Computed values

CCSD(T)//PBE0-D3(BJ) run on gas-phase reaction GaMe3 + HF → GaMe2F + CH4 finished: reaction enthalpy at 298 K = -119.4 kJ/mol
PBE0-D3(BJ)//ωB97X-D3(BJ) run on gas-phase formation of WO(HCOO)F3 and HF from WOF4 and HCOOH by protonolysis (remark: the same calculation in ωB97M-V missed its lab check on transition metals' reaction enthalpies) finished: reaction enthalpy at 298 K = 19.9 kJ/mol
CCSD(T)//PBE0-D3(BJ) run on gas-phase reaction GeMe3(iBu) → GeHMe3 + Me2C=CH2 (remark: not checked against measurements) finished: reaction enthalpy at 298 K = 96.8 kJ/mol
ωB97M(2)//PBE0-D3(BJ) run on the gas-phase reaction Ti(OEt)4 + NH3 → Ti(NH2)(OEt)3 + EtOH (remark: not checked against measurements) finished: reaction enthalpy at 298 K = 71.3 kJ/mol
ωB97M-V//PBE0-D3(BJ) run on gas-phase reaction HfCl4 + H2S → HfCl3(SH) + HCl (remark: not checked against measurements) finished: reaction enthalpy at 298 K = 66.8 kJ/mol, Gibbs energy of reaction at 298 K and 1 bar = 61 kJ/mol, Gibbs energy of reaction at 500 K and 1 bar = 58 kJ/mol, Gibbs energy of reaction at 700 K and 1 bar = 54 kJ/mol
PBE0-D3(BJ) run on gas-phase reaction WO(OiPr)4 → W(O)H(OiPr)3 + Me2CO (remark: not checked against measurements) finished: reaction enthalpy at 298 K = 149.5 kJ/mol, reaction entropy at 298 K and 1 bar = 200 J/(mol K)
ωB97M-V//ωB97X-D3(BJ) run on gas-phase reaction Hf(CH3O)(MeCp)2(CH3) + cyclo[NHSiH2NHSiH2] → Hf(cyclo[NSiH2NHSiH2])(CH3O)(MeCp)(CH3) + MeCpH, second reactant: a molecular model of a silazane ring of two Si; surface modeled: silicon nitride; MeCpH: 1-methylcyclopentadiene (remark: not checked against measurements; a structure keeps a stray imaginary mode) finished: reaction enthalpy at 298 K = 41.7 kJ/mol, Gibbs energy of reaction at 100 °C and 1 bar = 27.6 kJ/mol, Gibbs energy of reaction at 200 °C and 1 bar = 25.1 kJ/mol, Gibbs energy of reaction at 300 °C and 1 bar = 22.8 kJ/mol, Gibbs energy of reaction at 400 °C and 1 bar = 20.7 kJ/mol
r²SCAN-D4//PBE0-D3(BJ) run on the gas-phase reaction Ti(NHtBu)4 → Ti(NH2)(NHtBu)3 + Me2C=CH2 (remark: not checked against measurements) finished: reaction enthalpy at 298 K = 64.9 kJ/mol
r²SCAN-D4//PBE0-D3(BJ) run on gas-phase reaction BEt3 + HF → BEt2F + C2H6 finished: reaction enthalpy at 298 K = -151.9 kJ/mol
CCSD(T)//PBE0-D3(BJ) run on gas-phase reaction Ru(EtCp)Et(CO)2 → Ru(EtCp)H(CO)2 + C2H4 (remark: not checked against measurements) finished: reaction enthalpy at 298 K = 61.3 kJ/mol
ωB97M-V//PBE0-D3(BJ) run on gas-phase reaction CoCp2 → CoCp + Cp (remark: not checked against measurements; unsure, as CCSD(T) disagrees; a ground state's spin is unsure) finished: reaction enthalpy at 298 K = 347.8 kJ/mol
r²SCAN-D4//ωB97X-D3(BJ) run on the gas-phase protolysis ZnCl2 + HCOOH → Zn(HCOO)Cl + HCl finished: reaction enthalpy at 298 K = 24.3 kJ/mol
rev-vdW-DF2//PBE0-D3(BJ) run on gas-phase reaction CH3CHNCH3 → CH3CHNCH2 + H (remark: not checked against measurements) finished: reaction enthalpy at 298 K = 360.2 kJ/mol
r²SCAN-D4//ωB97X-D3(BJ) run on gas-phase reaction MoOCl4 + Si(OH)(OSiH3)3 → MoO(OH)Cl3 + SiCl(OSiH3)3, second reactant: a molecular model of a lone silanol; surface modeled: silica (remark: not checked against measurements) finished: reaction enthalpy at 298 K = 16.7 kJ/mol
PBE0-D3(BJ)//ωB97X-D3(BJ) run on gas-phase protolysis MoH2Cp2 + CH3OH → MoH2(CH3O)Cp + CpH (remark: the same calculation in ωB97M-V missed its lab check on transition metals' reaction enthalpies) finished: reaction enthalpy at 298 K = 149.0 kJ/mol
r²SCAN-D4//PBE0-D3(BJ) run on gas-phase reaction PF3 + NH3 → PF2(NH2) + HF (remark: not checked against measurements) finished: reaction enthalpy at 298 K = 51.2 kJ/mol
ωB97M-V//ωB97X-D3(BJ) run on gas-phase ligand exchange between TiBr4 and Al(N(CH3)2)3 to form Ti(N(CH3)2)Br3 and Al(N(CH3)2)2Br (remark: not checked against measurements) finished: reaction enthalpy at 298 K = -58.4 kJ/mol, Gibbs energy of reaction at 100 °C and 1 bar = -72.4 kJ/mol, Gibbs energy of reaction at 200 °C and 1 bar = -76.1 kJ/mol, Gibbs energy of reaction at 300 °C and 1 bar = -79.7 kJ/mol, Gibbs energy of reaction at 400 °C and 1 bar = -83.4 kJ/mol
CCSD(T)//ωB97X-D3(BJ) run on gas-phase formation of TiBr3I and HBr from TiBr4 and HI by protonolysis (remark: the same calculation in ωB97M-V missed its lab check on transition metals' reaction enthalpies) finished: reaction enthalpy at 298 K = 6.6 kJ/mol
PBE0-D3(BJ) run on the gas-phase reaction CH3CH(CH3)NH2 → CH3CHNH2 + CH3 finished: reaction enthalpy at 298 K = 330.9 kJ/mol, reaction entropy at 298 K and 1 bar = 180 J/(mol K)
PW6B95-D3(BJ)//ωB97X-D3(BJ) run on gas-phase reaction SiCl(CH3)3 + cyclo[OSiH2OSiH2OSiH2] → Si(CH3)3(OSiH2OSiH2OSiH2Cl), second reactant: a molecular model of a siloxane ring of three Si; surface modeled: silica (remark: not checked against measurements) finished: reaction enthalpy at 298 K = -23.4 kJ/mol
r²SCAN-D4//PBE0-D3(BJ) run on gas-phase reaction AlCl2F → AlClF + Cl (remark: not checked against measurements) finished: reaction enthalpy at 298 K = 475.8 kJ/mol
ωB97M(2)//PBE0-D3(BJ) run on the gas-phase reaction Sc(MeCp)3 + H2O → Sc(MeCp)2(OH) + MeCpH (remark: not checked against measurements) finished: reaction enthalpy at 298 K = -38.1 kJ/mol
CCSD(T)//PBE0-D3(BJ) run on the gas-phase reaction Al(OEt)3 → Al(OH)(OEt)2 + C2H4 (remark: not checked against measurements) finished: reaction enthalpy at 298 K = 45.1 kJ/mol
CCSD(T)//PBE0-D3(BJ) run on the gas-phase reaction N2H4 → NH2NH + H (remark: not checked against measurements) finished: reaction enthalpy at 298 K = 343.7 kJ/mol